DFT results

hexagonal CdS, +2.4% equibiaxial strain in (11-20) by DFT-PBEsol => relative change in the (11-20) interplanar spacing -2.577 %
rhombohedral C (R-3, No. 148) by GW (G₀W₀@PBE) => computed energy gap 4.7 eV; vs experimental value: C (phase not stated): band gap 5.47 eV (indirect)